Computed values

Ag2CaSi2 in No. 139, neutral Ca monovacancy, 25-atom cell, from the pure elements by MACE-MPA-0 (machine-learned potential) -> defect formation energy 3.2 eV
Cd5MgS2Te4 in No. 1, neutral interstitial H, 24-atom cell, from the pure elements by LAK (remark: doubtful: it includes the strain energy of another functional's geometry) -> defect formation energy 2.0 eV